Simulation summary

According to optB86b-vdW on r2SCAN geometries, Au migration by the vacancy mechanism in TaN (space group P-62m) (on Ta's site, paired with a vacancy of Ta) (remark: not checked against measurements; activation energies built on it missed their lab check) has an Em along [001] of 4.02 eV, an upper bound on the barrier to 3D long-range migration, Em of 6.15 eV and a peak energy of the highest impurity–vacancy exchange step, measured from the most strongly bound impurity–vacancy pair of 4.00 eV.

According to DFT-r2SCAN, a Nb_Cu center in cuprite (Cu2O) (remark: this charge state isn't settled) has a QTAIM charge of the Nb atom with the defect in the +2 charge state of 1.52 e.

According to r2SCAN molecular dynamics, one impact of a neutral 5 eV Cl atom on substrate-free single-layer h-BN (perpendicular impact aimed 0.71 Å off a top B and 0.73 Å off a top N, slab held at 0 K, depths counted downward from the highest host atom, negative above it) (remark: one trajectory, not a mean) has a nearest-neighbor distance of the projectile at t = 1.3 fs of 3.50 Å, a nearest-neighbor distance of the projectile at t = 13 fs of 2.88 Å, a nearest-neighbor distance of the projectile at t = 24.7 fs of 2.26 Å, a nearest-neighbor distance of the projectile at t = 40.2 fs of 1.67 Å, a nearest-neighbor distance of the projectile at t = 82.1 fs of 2.82 Å and a nearest-neighbor distance of the projectile at t = 124 fs of 2.81 Å.

At the DFT-r2SCAN level, P_C–V_C in 4H-SiC (space group P63mc) (kk configuration on C sites, total magnetic moment 0 μ_B for q = +3 and 1 μ_B for q = +2) (remark: the pair isn't bound at some charges; this method missed its lab check) shows a transition level ε(3+/2+) measured from the VBM of 0.47 eV and a transition level ε(3+/2+) measured down from the CBM of 2.14 eV.

According to r2SCAN+rVV10, a surface O atom (bonded to 2 Hf; level with the adsorbate-free surface's top heavy atom) beside reacted Ta(NMe2)5 (split into C8H24N4Ta (on Hf and O) and C2H6N (on Hf)) on pristine monoclinic HfO2(001) (0.95 nm⁻² coverage) (remark: the surface is metastable, as it has a lower form; includes a rearrangement of the slab; other products may be lower) has an O-Hf bond length (min) of 1.95 Å and an O-Hf bond length (max) of 1.99 Å.

According to r2SCAN+rVV10 on rescaled r2SCAN geometries, carbon trapped by the tungsten vacancy in WSi2 (space group I4/mmm) (remark: not checked against measurements) has a log10 of the vacancy concentration per host atom required to trap 50% of the C at 100 °C of -27.1, a log10 of the vacancy concentration per host atom required to trap 50% of the C at 400 °C of -14.9 and a log10 of the vacancy concentration per host atom required to trap 50% of the C at 800 °C of -9.3.

At the r2SCAN-D4//ωB97X-D3(BJ) level, the gas-phase dissociative ionization e⁻ + BMe3(SMe2) → BMe3 + Me2S⁺ + 2 e⁻ (remark: not checked against measurements) shows a thermodynamic threshold (T = 0 K) of 8.71 eV.

At the DFT-HSE06 level, a W_i center in wurtzite GaN (space group P63mc) (charge +2, spin 1, about Cs symmetry, nucleus: Ga with 3 N at 1.87 to 2.09 Å, 1 W at 2.38 Å and 5 Ga at 2.45 to 2.72 Å, part of the defect, 2.38 Å from the atom with the most spin) shows an e²qQ/h for ⁶⁹Ga of -67.1 MHz, a η_EFG of 0.62, a local spin population from Voronoi analysis of 0.016 electrons, a net s-electron spin within the atom's projector augmented-wave sphere of -0.027 electrons, a Np↑ − Np↓ in the atom's PAW sphere of -0.007 electrons and a d-orbital spin population in the atom's PAW sphere of 0.013 electrons.

At the rev-vdW-DF2 level, Cl-precovered (10.3 atoms/nm²), Si-terminated C54-TiSi2(111) with adsorbed SiH3N(CH3)2 (A = 1.36 nm²) (remark: the surface itself rearranges; the layer rearranges into a lower form than its reference; it may split as it lands; the layer has a lower arrangement that the search missed; may include a further rebuilding of the surface) shows a d(C–N) in the adsorbate of 1.46 Å, a d(N–Si) in the adsorbate of 1.71 Å and a r_max(Si–H), adsorbate-internal bonds of 1.58 Å.

According to DFT-r2SCAN, an H atom (of a hydroxyl; nearest O at 0.983 and 1.66 Å; its O has Ga at 1.88 Å (which has 4 O), Zn at 2.00 Å (3 O)) at two interstitial H from a split H2 (charge 0; as one H on metal and a hydroxyl; the metals nearest to either H are Zn at 1.7 Å, Zn at 1.7 Å, Zn at 2.3 Å, Ga at 2.4 Å and Ga at 2.6 Å) in low-density a-InGaZnO4 (ρ = 5.53 g/cm³) (remark: such values missed their lab check, which had only other elements; a learned potential made the glass) has a C_Q (e²qQ/h) of ²H of 0.232 MHz and a quadrupolar asymmetry of 0.02.

According to DFT-r2SCAN, P on Al's site near Al on Ru's site in RuAl (space group Pm-3m) has a relaxation volume in a 216-site supercell of 0.3 Å3, a separation between the defect atom and its nearest Ru neighbour of 2.32 Å and a Q_Bader(P), defect atom of -0.35 e.

At the DFT (LDA) level, polar orthorhombic (Pca21) Hf0.5Zr0.5O2 with Ce on 12.5% of the cation sites ((001) film at -2% biaxial strain, one quasi-random Hf14Zr14Ce4O64 cell, lowest unconstrained path found for polarization reversal in 32 formula units) (remark: not checked against measurements) shows an energy barrier for polarization reversal of 18.5 meV per formula unit.

At the r2SCAN+rVV10 level, a shorted FeCAP made of (001)-oriented Pca21 Hf0.5Zr0.5O2 and Pd(110) electrodes (8 cation planes thick, ordered alloy, fcc Pd strained to fit the film, abrupt single-domain model, polarization counted from cubic fluorite, polarized from bottom to top, with one O moved from the film's outermost layer into the electrode at the top interface, one per 79 Å², neutral cell, planes counted from the interface that the polarization points away from) (remark: not checked against measurements; an electrode reconstructed; the defect may be spread over several sites) shows a DOS at the Fermi level in cation layer 1 of 0.031 per eV per cation, a DOS at the Fermi level in cation layer 2 of 0.0022 per eV per cation, a DOS at the Fermi level in cation layer 3 of 0.00015 per eV per cation, a DOS at the Fermi level in cation layer 4 of 1.3e-05 per eV per cation, a DOS at the Fermi level in cation layer 5 of 2.8e-05 per eV per cation and a DOS at the Fermi level in cation layer 6 of 0.00037 per eV per cation.

According to PBEsol on HSE06 geometries, Au on Sn's site in rutile SnO2 (space group P42/mnm) (charge 0, spin 1/2, about C2h symmetry, nucleus: Au with 6 O at 2.01 to 2.20 Å, part of the defect and with the most spin) (remark: transition-metal guests' couplings missed their lab check; the orbital term is left out, and may be large) has an isotropic part of the ¹⁹⁷Au hyperfine tensor of -50.3 MHz and a gold-197 anisotropic hf parameter b (A∥ = a + 2b) of 18.1 MHz.

According to RPBE//r2SCAN+rVV10, the reaction O-H* + Co(EtCp)2 → O-Co(EtCp)* + EtCpH (first ligand exchange) on α-cristobalite SiO2(101) surface with a single-silanol density of 4.9 nm⁻² (surface supercell of 1.63 nm²) (remark: not checked against measurements; its electronic state is in doubt) has a reaction energy after desorption of the gaseous product, relative to the separated reactants of 1.03 eV, an energy of the separated products relative to the separated reactants, at the best site found of 1.10 eV and a desorption energy of the gaseous product of -0.33 eV.

At the DFT-r2SCAN level, Zr at the (11-23)[1-100] symmetric tilt grain boundary in hcp Ru (one solute atom per 0.83 nm²) (remark: only its sign was checked against measurements; the host has moments that may be an artifact) shows a Rice-Wang change in work of separation per solute atom, solute left in its as-cleaved position (negative if embrittling) of -0.22 eV and a change in work of separation per unit area (solute left in its as-cleaved position) of -0.04 J/m2.

According to ωB97X-D3(BJ), gaseous As(iPr)3⁺ (doublet, cation of: triisopropylarsine) has an energy of zero-point vibrations of 7.749 eV.

According to PBEsol on r2SCAN geometries, vacancy-mediated migration of Au in WC (space group P-6m2) (substitutional on the C site, paired with V_C) (remark: not checked against measurements; an upper bound; activation energies built on it missed their lab check) has an Em in the (001) plane of 3.85 eV, an upper bound on the barrier to 3D long-range migration, Em of 4.98 eV and a peak energy of the highest impurity–vacancy exchange step, measured from the most strongly bound impurity–vacancy pair of 1.99 eV.

At the r2SCAN + transition-state theory level, interstitial H in amorphous In-Ga-O with an In/Ga atomic ratio of 2/1 (number of atoms: 180, sample index: 1) (remark: a learned potential made the glass; not checked against measurements) shows an isotope ratio of diffusion coefficients DH/DD at T = 100 °C of 3.7.

At the r2SCAN + one-dimensional multiphonon theory with HSE06 coupling level, Y_Al–V_O in α-Al2O3 (space group R-3c) (M_tot = 1 μ_B at q = -1, M_tot = 0 μ_B at q = -2) (remark: the spin is unsure; a lower electronic state was found; such values missed their lab check badly, and real capture can be far faster) shows an electron capture cross section by direct multiphonon emission at 300 K for the defect in charge state -1 of 9.2e-23 cm².

According to DFT-r2SCAN, an In atom (bonded to 5 O and 1 H; to 5 O without the defect; 2.22 Å from the defect) at interstitial H (charge -1; as H on metal; nearest metals In at 1.8 Å, In at 2.2 Å, Ga at 2.7 Å, Zn at 2.8 Å and Ga at 2.9 Å) in amorphous oxide with a metal composition of In:Ga:Zn = 2:1:2 (remark: such values missed their lab check, which had only other elements; a learned potential made the glass; usually not the lowest form at this charge) has a ¹¹⁵In quadrupolar coupling constant C_Q of -121 MHz and a quadrupolar asymmetry of 0.87.

According to PBE0-D3(BJ)//ωB97X-D3(BJ), the protonolysis reaction WOCl3I(g) + HI(g) → WOCl2I2(g) + HCl(g) (remark: the same calculation in ωB97M-V missed its lab check on transition metals' reaction enthalpies) has a ΔHr(T = 298 K) of 3.3 kJ mol⁻¹.

According to DFT-r2SCAN, grain-boundary Pt in bcc Mo, S3 (111)[1-10] symmetric tilt boundary (Γ = 1/0.69 atoms/nm²) (remark: not checked against measurements) has a free-surface segregation energy, ΔE_seg^FS, relative to substitutional solute in bulk Mo, with the solute where cleavage leaves it (negative = segregation favored) of -1.35 eV.

At the rev-vdW-DF2//r2SCAN+rVV10 level, the etch step (*Ge)(*Si)(*SiCl)SiCl + Cl(g) → (*Si)(*SiCl)SiCl2 + *Ge• (Cl• breaking the Si-Ge back bond, from the Si side; Ge in place of one of the site's Si neighbours) on Si(100)-(2×1) passivated with one Cl per dimer atom (two per dimer) (cell area 1.18 nm²) (remark: r2SCAN+rVV10 missed its lab check on barriers; its electronic state is in doubt; other bonds change too; semilocal DFT tends to lower or remove radicals' barriers; the etchant has already bound at the start; the path was followed in a higher electronic state; the saddle may be that of another motion) shows a forward barrier measured from an intermediate of 0.28 eV and an overall barrier (largest rise from any state to a later one) of 0.28 eV.

According to r2SCAN molecular dynamics, the recoil ejection of Al from the surface of (110)-oriented aluminum with 2.2 × 10¹⁴ oxygen atoms/cm² added to its bare surface (single MD trajectory, 8.335 eV outward normal recoil of Al (6 Al-Al, 2 Al-O surface bonds, depth 1.29 Å below the top atom), cell area 0.90 nm², 0 K) has an out-of-plane kinetic energy of the aluminum atom at 71.41 fs of 2.25 eV, an out-of-plane kinetic energy of the aluminum atom at 83.03 fs of 1.85 eV, an out-of-plane kinetic energy of the aluminum atom at 99.32 fs of 1.09 eV, an out-of-plane kinetic energy of the aluminum atom at 119.92 fs of 0.55 eV and an out-of-plane kinetic energy of the aluminum atom at 149.8 fs of 0.32 eV.

At the ωB97M-V/SMD//B3LYP-D4 level, the first transition state in the aqueous cleavage of the Si-O bond of Si(CH2OH)(OH)2-OSiH3 (a cluster model of a low-k film or a silane's monolayer) by H3PO4 (3 further explicit waters, etchant at 1 mol/L, associative path; at this point: Si-O forms) shows a WBI(Si–O_leaving) of 0.61, an IAO atomic charge at the Si centre of 1.76 e, an IAO charge q(O) of the leaving atom of -1.03 e and a forming-bond Si–O Wiberg index of 0.30.

At the DFT-r2SCAN level, an O atom (bonded to 1 In, 1 Ga and 1 Zn; 3.59 Å from the defect) at an O vacancy (charge +2; the missing O was bonded to 2 In, 1 Ga and 1 Zn; nearest metals Ga at 2.1 Å, In at 2.3 Å, Zn at 2.6 Å, In at 3.1 Å and Zn at 3.3 Å) in amorphous oxide with a metal composition of In:Ga:Zn = 1:2:1 (remark: not checked against measurements; a learned potential made the glass; without the cell's charged background, about 0.2 eV higher per unit of positive charge; with the core hole its sign may differ) shows an O 1s binding energy shift in the initial-state approximation, relative to the O mean in the pristine film of 0.20 eV and an initial-state O 1s core-level shift (CLS) from the same atom's binding energy in the pristine structure of 0.18 eV.

According to HISS, an interface-adjacent O interstitial in the HfO2/GaN(0001) heterostructure (1.0 Å into the amorphous HfO2 from interface 1, the Ga face, (0001), of GaN against HfO2, bonded to 2 Ga + 1 N at charge +2, bonded to 1 Ga + 2 Hf at charge -2) (remark: one site in one model; shallow levels aren't counted; includes a wider rearrangement of the stack; the defect moves or rebonds away from this site; its depth differs with its charge) has a preferred charge state in the p-type limit (Fermi level at the GaN VBM) of 2 e and a charge state with the lowest formation energy for EF at the CBM of GaN of -2 e.

At the RPBE on r2SCAN geometries level, interstitial Mn in IrO2 (space group P42/mnm) (remark: not checked against measurements) shows a solution energy of Mn relative to bulk Mn of 1.47 eV.

According to HSE06 on r2SCAN geometries, cubic ZnS (F-43m) with I/(I+S) = 6.25% (1.6×10²¹ cm⁻³) (periodic dopants in charge state q = 0, undoped lattice parameters from r2SCAN, w/o SOC) (remark: not checked against measurements; the sampled k-points may miss some valleys) has an electron Fermi energy (EF − Ec) with the donors replaced by host atoms and their electrons compensated by jellium of 1.279 eV.

According to RPBE on r2SCAN geometries, vacancy-mediated migration of Ta in MoN (space group Pnma) (substituting for Mo, with an Mo vacancy partner, cell setting b < c < a) (remark: not checked against measurements; the perfect host can distort, which makes this less sure; a lower path may be missing; activation energies built on it missed their lab check) has an Em along [100] of 2.90 eV, an upper bound on the barrier to 3D long-range migration, Em of 2.98 eV and a peak energy of the highest impurity–vacancy exchange step, measured from the most strongly bound impurity–vacancy pair of 2.49 eV.

According to DFT-r2SCAN, a Zn atom (bonded to 4 O at 1.95 to 2.03 Å) (the higher in coupling of 2 such) in amorphous In-Zn oxide (In:Zn = 1:5) (defect-free, quenched sample 4) (remark: such values missed their lab check; a learned potential made the glass) has a ⁶⁷Zn quadrupole coupling C_Q (eQV_zz/h) of 14.1 MHz and a quadrupolar asymmetry of 0.33.